Calculated properties

Q: What does transition-state theory on r²SCAN+rVV10 give for the reaction [C4H9S]* + Hf(NEtMe)4 → NEtMe* + [C4H9S]Hf(NEtMe)3 (Hf(NEtMe)4 = tetrakis(ethylmethylamido)hafnium) at a full inhibitor layer of butanethiol (bound by BuSH → C4H9S* + ½ H2; 5.7 per nm²), less one molecule per cell, on clean ruthenium (0001) surface (1.57 nm² surface unit cell, gas-phase pressure of 10 Pa) (remark: not checked against measurements; from a constrained structure, not a true saddle; with estimated vibrations)?
A: The log10 of the prefactor of the reaction from the adsorbed state in s⁻¹ (250 °C) is 9.7 and the log10 of the rate constant of the reaction from the adsorbed state in s⁻¹ (250 °C) is -45.1.